Relaxed structures from a DFT study of Ge on In's site at the P core of the Lomer edge dislocation in InP (F-43m)

They can include metastable forms and reference structures, such as a clean host or a free molecule. Learned potentials proposed many of the starting structures, and made any amorphous part.

The defect in the dipole's cell (GeIn279P280, charge -1), relaxed in r2SCAN:
560
Lattice="20.6708 -20.9767 -2.0937 20.6722 20.9767 2.0832 0 0 16.707" pbc="T T T"
In 28.993 -0.638 -0.054
In 20.703 -18.763 -0.005
P 22.861 -17.26 -0.007
P 18.73 -17.209 -0.005
In 21.26 -12.775 -0.007
In 25.395 -12.804 -0.01
In 17.201 -12.652 -0.005
In 13.134 -12.432 0.025
P 27.554 -11.35 -0.012
P 23.346 -11.264 -0.009
P 19.279 -11.206 -0.005
P 11.015 -11.097 0.001
P 15.237 -11.088 0.007
In 8.951 -6.917 -0.002
In 13.094 -6.918 -0.002
In 17.19 -6.835 -0.003
In 21.205 -6.741 -0.008
In 25.366 -6.73 -0.013
In 33.802 -6.65 -0.014
In 29.584 -6.648 -0.015
P 11.023 -5.536 -0.002
P 6.933 -5.433 -0.002
P 15.113 -5.435 -0.003
P 19.128 -5.231 -0.006
P 23.241 -5.226 -0.01
P 27.421 -5.169 -0.02
P 35.972 -5.179 -0.014
P 31.695 -5.062 -0.018
In 9.657 -1.225 -0.003
In 12.396 -1.226 -0.002
In 1.574 -0.766 -0.003
In 5.728 -0.846 -0.003
In 16.327 -0.847 -0.005
In 20.489 -0.764 -0.009
In 24.708 -0.723 -0.014
In 34.452 -0.664 -0.014
In 38.715 -0.734 -0.015
P 20.228 -20.21 2.082
In 23.122 -15.785 2.081
In 18.999 -15.743 2.083
P 21.109 -14.25 2.082
P 25.279 -14.313 2.079
P 17.114 -14.082 2.086
In 19.295 -9.758 2.083
In 23.365 -9.759 2.079
In 27.549 -9.798 2.076
In 11.02 -9.691 2.087
In 15.221 -9.689 2.096
P 8.922 -8.319 2.089
P 13.122 -8.323 2.087
P 17.275 -8.251 2.09
P 25.453 -8.256 2.075
P 21.314 -8.222 2.081
P 29.622 -8.209 2.073
In 11.024 -4.128 2.086
In 7.065 -4.016 2.086
In 14.984 -4.017 2.086
In 18.903 -3.767 2.083
In 23.027 -3.736 2.077
In 27.277 -3.656 2.072
In 36.125 -3.668 2.079
In 31.688 -3.506 2.07
P 9.074 -2.576 2.085
P 12.975 -2.578 2.086
P 5.256 -2.279 2.086
P 16.794 -2.281 2.083
P 20.887 -2.223 2.08
P 25.056 -2.205 2.074
P 38.341 -2.208 2.074
P 29.37 -2.105 2.058
P 34.028 -2.127 2.078
In 8.506 2.008 2.085
In 13.544 2.006 2.083
In 4.212 2.181 2.087
In 17.839 2.18 2.082
In 22.021 2.216 2.079
In 37.284 2.25 2.077
In 26.122 2.259 2.089
In 33.469 2.748 2.076
In 29.916 2.772 2.074
P 11.024 3.207 2.083
P 6.46 3.611 2.085
P 15.588 3.61 2.082
P 19.858 3.717 2.081
P 23.991 3.77 2.076
P 27.795 4.099 2.1
P 35.577 4.069 2.083
P 31.713 4.482 2.07
In 8.944 8.009 2.082
In 13.101 8.008 2.082
In 17.321 8.171 2.081
In 21.456 8.2 2.08
In 25.5 8.346 2.094
In 29.583 8.512 2.073
P 11.023 9.604 2.081
P 15.162 9.626 2.081
P 19.369 9.712 2.081
P 23.424 9.787 2.085
P 27.488 9.879 2.083
In 25.527 14.145 2.082
In 17.357 14.239 2.081
In 21.514 14.237 2.081
P 23.59 15.749 2.082
P 19.478 15.751 2.081
In 20.698 -18.764 4.171
P 22.857 -17.26 4.169
P 18.724 -17.21 4.171
In 21.26 -12.774 4.171
In 25.394 -12.804 4.168
In 17.203 -12.649 4.176
In 13.126 -12.453 4.19
P 27.553 -11.35 4.165
P 23.346 -11.263 4.168
P 19.28 -11.204 4.173
P 11.022 -11.092 4.177
P 15.227 -11.1 4.181
In 8.952 -6.916 4.178
In 13.095 -6.917 4.175
In 17.189 -6.836 4.182
In 21.203 -6.742 4.17
In 25.361 -6.736 4.165
In 29.584 -6.653 4.163
In 33.802 -6.653 4.162
P 11.024 -5.534 4.176
P 6.933 -5.432 4.176
P 15.113 -5.434 4.175
P 19.127 -5.231 4.174
P 23.24 -5.227 4.166
P 27.418 -5.178 4.16
P 35.973 -5.182 4.166
P 31.694 -5.065 4.158
In 9.655 -1.225 4.174
In 12.394 -1.226 4.174
In 1.565 -0.767 4.175
In 5.724 -0.847 4.175
In 16.325 -0.848 4.172
In 20.485 -0.767 4.169
In 24.698 -0.737 4.165
In 38.695 -0.736 4.164
In 28.986 -0.641 4.154
In 34.41 -0.649 4.163
P 7.936 0.617 4.173
P 14.112 0.616 4.172
P 3.753 0.736 4.175
P 18.295 0.735 4.17
P 22.492 0.767 4.167
P 26.708 0.824 4.17
P 36.685 0.828 4.166
P 30.577 1.39 4.185
P 32.808 1.376 4.172
In 11.023 4.803 4.172
In 6.653 5.103 4.173
In 15.393 5.102 4.171
In 19.596 5.191 4.169
In 23.719 5.232 4.166
In 27.679 5.513 4.18
In 35.684 5.506 4.169
In 31.691 5.812 4.168
P 8.92 6.442 4.171
P 13.125 6.441 4.17
P 17.436 6.663 4.17
P 21.607 6.726 4.17
P 25.587 6.912 4.179
P 29.587 7.131 4.17
P 33.793 7.136 4.183
In 11.022 11.168 4.169
In 15.167 11.177 4.169
In 19.353 11.215 4.17
In 23.416 11.229 4.174
In 27.5 11.283 4.17
P 17.264 12.718 4.17
P 25.445 12.724 4.17
P 13.094 12.767 4.167
P 21.398 12.762 4.172
In 19.698 17.238 4.17
In 23.818 17.213 4.17
P 21.835 18.756 4.169
In 27.27 -3.665 6.25
In 31.69 -3.515 6.248
P 29.37 -2.121 6.241
P 20.226 -20.209 6.259
In 23.119 -15.785 6.258
In 18.995 -15.745 6.261
P 21.106 -14.252 6.258
P 25.277 -14.313 6.256
P 17.11 -14.083 6.264
In 19.291 -9.759 6.263
In 23.362 -9.761 6.257
In 27.547 -9.799 6.254
In 11.024 -9.692 6.266
In 15.207 -9.709 6.278
P 8.924 -8.322 6.266
P 13.122 -8.321 6.265
P 17.262 -8.264 6.268
P 25.451 -8.258 6.255
P 21.31 -8.223 6.259
P 29.621 -8.211 6.251
In 11.023 -4.126 6.263
In 7.064 -4.015 6.264
In 14.982 -4.016 6.263
In 18.903 -3.764 6.26
In 23.023 -3.741 6.256
In 36.119 -3.664 6.253
P 9.072 -2.575 6.263
P 12.974 -2.576 6.263
P 5.254 -2.278 6.263
P 16.792 -2.281 6.261
P 20.887 -2.222 6.258
P 25.052 -2.211 6.254
P 38.336 -2.207 6.254
P 34.019 -2.121 6.252
In 8.504 2.007 6.262
In 13.544 2.006 6.26
In 4.209 2.181 6.263
In 17.84 2.18 6.259
In 22.023 2.213 6.257
In 26.116 2.245 6.262
In 37.276 2.25 6.256
In 29.92 2.753 6.279
In 33.465 2.755 6.262
P 11.023 3.206 6.26
P 6.458 3.61 6.261
P 15.589 3.609 6.259
P 19.861 3.716 6.258
P 23.995 3.767 6.256
P 27.814 4.071 6.255
P 35.572 4.072 6.259
P 31.693 4.473 6.264
In 8.944 8.009 6.259
In 13.101 8.008 6.259
In 17.321 8.171 6.258
In 21.457 8.202 6.258
In 25.506 8.338 6.267
In 29.587 8.528 6.253
P 11.022 9.604 6.258
P 15.162 9.626 6.258
P 19.37 9.713 6.258
P 23.429 9.782 6.261
P 27.486 9.882 6.259
In 25.528 14.146 6.258
In 17.359 14.237 6.26
In 21.512 14.24 6.259
P 19.476 15.753 6.259
P 23.59 15.75 6.258
In 20.694 -18.762 8.348
P 22.855 -17.26 8.346
P 18.719 -17.211 8.348
In 21.253 -12.777 8.348
In 25.391 -12.805 8.345
P 27.551 -11.351 8.342
P 23.341 -11.266 8.345
In 17.19 -6.831 8.35
In 21.203 -6.742 8.347
In 25.363 -6.734 8.343
In 29.582 -6.653 8.339
In 33.802 -6.655 8.339
P 19.128 -5.228 8.348
P 23.239 -5.228 8.345
P 27.419 -5.174 8.343
P 35.971 -5.181 8.34
P 31.694 -5.069 8.336
In 16.325 -0.847 8.349
In 20.486 -0.767 8.348
In 24.702 -0.736 8.345
In 28.992 -0.654 8.336
In 38.692 -0.734 8.344
In 34.405 -0.648 8.342
P 14.111 0.616 8.349
P 18.296 0.735 8.347
P 22.493 0.766 8.346
P 26.711 0.823 8.347
P 36.681 0.827 8.343
In 11.023 4.803 8.348
In 6.651 5.103 8.35
In 15.394 5.102 8.348
In 19.598 5.191 8.347
In 23.722 5.233 8.346
In 27.707 5.502 8.336
P 8.919 6.441 8.348
P 13.125 6.441 8.347
P 17.438 6.663 8.347
P 21.61 6.726 8.345
P 25.605 6.897 8.347
P 29.59 7.144 8.344
In 11.022 11.167 8.346
In 15.167 11.176 8.346
In 19.354 11.214 8.348
In 23.417 11.229 8.347
In 27.499 11.285 8.346
P 17.265 12.716 8.347
P 25.444 12.726 8.346
P 13.094 12.766 8.344
P 21.398 12.762 8.347
In 19.695 17.239 8.348
In 23.817 17.213 8.347
P 21.833 18.756 8.347
In 17.193 -12.655 8.357
In 13.107 -12.485 8.387
P 19.271 -11.209 8.351
P 11.023 -11.093 8.355
P 15.207 -11.12 8.365
In 8.951 -6.915 8.353
In 13.092 -6.916 8.354
P 11.022 -5.533 8.352
P 6.932 -5.432 8.352
P 15.111 -5.434 8.352
In 9.654 -1.224 8.351
In 12.393 -1.225 8.352
In 1.563 -0.766 8.353
In 5.723 -0.846 8.352
P 7.935 0.617 8.351
P 3.751 0.736 8.352
P 30.576 1.377 8.359
P 32.808 1.378 8.351
In 35.681 5.502 8.352
In 31.684 5.814 8.36
P 33.789 7.131 8.361
P 20.226 -20.209 10.435
In 23.112 -15.785 10.435
In 18.982 -15.745 10.438
P 21.097 -14.253 10.436
P 25.273 -14.314 10.433
P 17.088 -14.092 10.444
In 19.293 -9.758 10.438
In 23.362 -9.761 10.432
In 27.548 -9.798 10.43
In 11.018 -9.693 10.444
In 15.216 -9.692 10.437
P 8.92 -8.32 10.441
P 13.119 -8.323 10.441
P 17.271 -8.253 10.437
P 25.451 -8.259 10.43
P 21.312 -8.222 10.435
P 29.622 -8.21 10.428
In 11.022 -4.126 10.441
In 7.064 -4.015 10.441
In 14.983 -4.016 10.44
In 18.903 -3.764 10.437
In 23.026 -3.738 10.434
In 27.281 -3.651 10.434
In 36.119 -3.665 10.428
In 31.685 -3.51 10.421
P 9.072 -2.575 10.44
P 12.973 -2.577 10.44
P 5.254 -2.279 10.441
P 16.792 -2.28 10.438
P 20.887 -2.222 10.437
P 25.055 -2.209 10.434
P 38.335 -2.207 10.432
P 29.379 -2.112 10.431
P 34.019 -2.128 10.424
In 8.503 2.008 10.439
In 13.544 2.007 10.437
In 4.207 2.182 10.44
In 17.84 2.181 10.435
In 22.024 2.214 10.435
In 37.269 2.25 10.435
In 26.116 2.255 10.44
P 11.022 3.207 10.437
P 6.456 3.611 10.438
P 15.589 3.61 10.436
P 19.861 3.716 10.435
P 23.993 3.77 10.434
P 27.843 4.05 10.392
P 35.563 4.069 10.438
P 31.658 4.445 10.43
In 8.942 8.008 10.436
In 13.101 8.007 10.436
In 17.322 8.171 10.435
In 21.459 8.199 10.436
In 25.506 8.334 10.431
In 29.586 8.532 10.433
P 11.022 9.603 10.435
P 15.162 9.625 10.435
P 19.371 9.71 10.435
P 23.43 9.78 10.431
P 27.483 9.882 10.433
In 25.528 14.146 10.435
In 17.357 14.238 10.434
In 21.512 14.24 10.436
P 23.589 15.75 10.436
P 19.475 15.753 10.436
In 29.923 2.669 10.526
In 33.454 2.753 10.457
In 20.68 -18.76 12.523
P 22.846 -17.261 12.523
P 18.699 -17.209 12.526
In 21.257 -12.775 12.523
In 25.393 -12.804 12.521
In 17.199 -12.652 12.527
In 13.126 -12.447 12.518
P 27.552 -11.35 12.519
P 23.344 -11.264 12.521
P 19.276 -11.206 12.525
P 11.013 -11.1 12.53
P 15.228 -11.098 12.522
In 8.95 -6.918 12.531
In 13.093 -6.917 12.529
In 17.189 -6.834 12.527
In 21.204 -6.741 12.524
In 25.362 -6.736 12.518
In 33.8 -6.651 12.516
In 29.586 -6.65 12.516
P 11.022 -5.535 12.529
P 6.932 -5.433 12.529
P 15.112 -5.435 12.528
P 19.127 -5.23 12.525
P 23.241 -5.227 12.522
P 27.418 -5.18 12.514
P 35.972 -5.182 12.516
P 31.695 -5.062 12.514
In 9.654 -1.224 12.528
In 12.393 -1.225 12.529
In 1.563 -0.765 12.53
In 5.723 -0.846 12.529
In 16.326 -0.846 12.526
In 20.488 -0.763 12.525
In 24.709 -0.724 12.52
In 38.691 -0.73 12.522
In 34.396 -0.641 12.509
In 29.088 -0.546 12.491
P 7.936 0.617 12.527
P 14.112 0.616 12.525
P 3.751 0.736 12.528
P 18.296 0.736 12.523
P 22.494 0.768 12.522
P 26.719 0.821 12.508
P 36.68 0.827 12.521
P 32.757 1.339 12.495
In 11.022 4.803 12.526
In 6.649 5.103 12.527
In 15.395 5.102 12.525
In 19.599 5.191 12.525
In 23.725 5.228 12.529
In 27.69 5.495 12.454
In 35.659 5.489 12.538
In 31.613 5.758 12.538
P 8.918 6.441 12.525
P 13.125 6.441 12.524
P 17.438 6.662 12.524
P 21.611 6.724 12.524
P 25.597 6.901 12.514
P 29.564 7.148 12.521
In 11.022 11.168 12.523
In 15.166 11.177 12.523
In 19.353 11.214 12.523
In 23.418 11.225 12.52
In 27.499 11.281 12.523
P 17.264 12.717 12.522
P 25.444 12.724 12.523
P 13.094 12.767 12.522
P 21.399 12.76 12.522
In 19.694 17.24 12.525
In 23.816 17.213 12.524
P 21.832 18.756 12.524
P 33.733 7.081 12.554
P 30.551 1.517 12.707
P 27.879 4.094 14.545
P 20.24 -20.208 14.613
In 23.121 -15.786 14.61
In 19 -15.744 14.612
P 21.109 -14.251 14.612
P 25.279 -14.314 14.609
P 17.113 -14.088 14.614
In 19.293 -9.757 14.614
In 23.364 -9.76 14.61
In 27.549 -9.797 14.607
In 11.02 -9.697 14.618
In 15.213 -9.699 14.615
P 8.921 -8.324 14.618
P 13.119 -8.325 14.617
P 17.268 -8.257 14.615
P 25.452 -8.257 14.607
P 21.313 -8.222 14.611
P 29.622 -8.208 14.605
In 11.023 -4.127 14.617
In 7.065 -4.016 14.617
In 14.984 -4.016 14.616
In 18.904 -3.765 14.613
In 23.03 -3.734 14.61
In 36.121 -3.664 14.602
In 27.283 -3.649 14.593
In 31.681 -3.5 14.603
P 9.073 -2.576 14.617
P 12.975 -2.578 14.616
P 5.255 -2.279 14.617
P 16.793 -2.281 14.614
P 20.888 -2.222 14.611
P 25.058 -2.204 14.607
P 38.34 -2.209 14.607
P 29.372 -2.107 14.565
P 34.026 -2.124 14.6
In 8.503 2.009 14.615
In 13.548 2.007 14.614
In 4.202 2.183 14.616
In 17.851 2.183 14.612
In 22.056 2.225 14.61
In 26.202 2.251 14.597
In 37.236 2.267 14.609
In 33.382 2.671 14.592
P 11.023 3.207 14.614
P 6.454 3.61 14.615
P 15.595 3.609 14.613
P 19.876 3.716 14.611
P 24.045 3.762 14.612
P 35.482 4.05 14.618
P 31.59 4.392 14.647
In 8.943 8.009 14.613
In 13.101 8.008 14.612
In 17.321 8.171 14.612
In 21.455 8.201 14.61
In 25.506 8.335 14.602
In 29.576 8.515 14.628
P 11.022 9.604 14.612
P 15.162 9.626 14.612
P 19.369 9.713 14.611
P 23.429 9.78 14.607
P 27.483 9.881 14.613
In 25.528 14.144 14.611
In 17.358 14.238 14.611
In 21.513 14.236 14.611
P 23.59 15.749 14.612
P 19.477 15.75 14.611
Ge 29.788 3.518 15.787
P 7.939 0.617 16.704
P 14.113 0.616 16.703
P 3.758 0.737 16.705
P 18.298 0.736 16.701
P 22.496 0.77 16.698
P 26.721 0.833 16.704
P 36.711 0.823 16.697
P 32.831 1.33 16.716
P 30.613 1.36 16.691
In 11.023 4.803 16.701
In 6.652 5.103 16.703
In 15.394 5.102 16.7
In 19.596 5.19 16.698
In 23.717 5.231 16.69
In 27.641 5.511 16.678
In 35.686 5.491 16.694
In 31.757 5.865 16.685
P 8.92 6.441 16.701
P 13.125 6.441 16.701
P 17.437 6.663 16.7
P 21.605 6.726 16.698
P 25.567 6.931 16.707
P 29.591 7.111 16.702
P 33.846 7.178 16.714
In 11.022 11.169 16.7
In 15.166 11.178 16.7
In 19.353 11.215 16.7
In 23.419 11.223 16.697
In 27.496 11.281 16.702
P 17.264 12.718 16.7
P 25.443 12.724 16.701
P 13.094 12.768 16.699
P 21.4 12.758 16.699
In 19.698 17.237 16.699
In 23.818 17.212 16.7
P 21.835 18.755 16.7
